Computed values

TlIn(PO4)F (Pna21) (temperature: 300) was studied in Boltzmann equation in r2SCAN, where its mean width of the phonons, as a share of their frequency, in r2SCAN at 300 K equals 5.8 % and its share of the lattice thermal conductivity that is tunnelling between modes in r2SCAN at 300 K equals 74 %.
Cu2MnS2 (C2) (temperature: 300) was studied in Boltzmann equation in r2SCAN, where its mean width of the phonons, as a share of their frequency, in r2SCAN at 300 K equals 5.6 % and its share of the lattice thermal conductivity that is tunnelling between modes in r2SCAN at 300 K equals 19 %.
Within Boltzmann equation in r2SCAN, Cs2LiTaO4 (Cmc21) (temperature: 300) is found to have a mean width of the phonons, as a share of their frequency, in r2SCAN at 300 K of 14.2 %.
Within Boltzmann equation in r2SCAN, ordered KGa0.75Al0.25O2 (Pca21) (temperature: 300) is found to have a mean width of the phonons, as a share of their frequency, in r2SCAN at 300 K of 5.9 %.
Y4Si12O5 (P-3m1) (temperature: 300) was studied in Boltzmann equation in r2SCAN, where its mean width of the phonons, as a share of their frequency, in r2SCAN at 300 K equals 2.6 % and its share of the lattice thermal conductivity that is tunnelling between modes at 300 K by the Boltzmann equation in r2SCAN equals 6.79 %.
CaFeN (P4/mmm) (temperature: 300) was studied in Boltzmann equation in r2SCAN, where its mean width of the phonons, as a share of their frequency, in r2SCAN at 300 K equals 0.7 % and its share of the lattice thermal conductivity that is tunnelling between modes at 300 K by the Boltzmann equation in r2SCAN equals 0.25 %.
Within Boltzmann equation in r2SCAN, ZnWN2 (R3m) (temperature: 300) is found to have a mean width of the phonons, as a share of their frequency, in r2SCAN at 300 K of 1.4 % and a share of the lattice thermal conductivity that is tunnelling between modes at 300 K by the Boltzmann equation in r2SCAN of 1.07 %.
Within Boltzmann equation in r2SCAN, LuTa7O19 (P-6c2) is found to have a mean width of the phonons, as a share of their frequency, in r2SCAN at 300 K of 5.5 %.
Within Boltzmann equation in r2SCAN, CeTa3S6 (R32) (temperature: 300) is found to have a mean width of the phonons, as a share of their frequency, in r2SCAN at 300 K of 0.3 % and a share of the lattice thermal conductivity that is tunnelling between modes at 300 K by the Boltzmann equation in r2SCAN of 0.43 %.
Sr2SiO4 (Pna21) (temperature: 300) was studied in Boltzmann equation in r2SCAN, where its mean width of the phonons, as a share of their frequency, in r2SCAN at 300 K equals 5.2 % and its share of the lattice thermal conductivity that is tunnelling between modes at 300 K by the Boltzmann equation in r2SCAN equals 54.00 %.
Within Boltzmann equation in r2SCAN, MnF2 (Pa-3) (temperature: 300) is found to have a mean width of the phonons, as a share of their frequency, in r2SCAN at 300 K of 5.1 % and a share of the lattice thermal conductivity that is tunnelling between modes in r2SCAN at 300 K of 19 %.
Within Boltzmann equation in r2SCAN, CeTa3Se6 (P6322) (temperature: 300) is found to have a mean width of the phonons, as a share of their frequency, in r2SCAN at 300 K of 0.5 % and a share of the lattice thermal conductivity that is tunnelling between modes at 300 K by the Boltzmann equation in r2SCAN of 1.96 %.
Ba10Ru6O31 (P31m) (temperature: 300) was studied in Boltzmann equation in r2SCAN, where its mean width of the phonons, as a share of their frequency, in r2SCAN at 300 K equals 2.8 % and its share of the lattice thermal conductivity that is tunnelling between modes in r2SCAN at 300 K equals 23 %.
BiTa3S6 (P6322) (temperature: 300) was studied in Boltzmann equation in r2SCAN, where its mean width of the phonons, as a share of their frequency, in r2SCAN at 300 K equals 0.6 % and its share of the lattice thermal conductivity that is tunnelling between modes at 300 K by the Boltzmann equation in r2SCAN equals 1.99 %.
Within Boltzmann equation in r2SCAN, La4Al2O9 (P21/c) (temperature: 300) is found to have a mean width of the phonons, as a share of their frequency, in r2SCAN at 300 K of 3.2 % and a share of the lattice thermal conductivity that is tunnelling between modes in r2SCAN at 300 K of 25 %.
CsCuGeTe3 (P4cc) (temperature: 300) was studied in Boltzmann equation in r2SCAN, where its mean width of the phonons, as a share of their frequency, in r2SCAN at 300 K equals 9.8 %.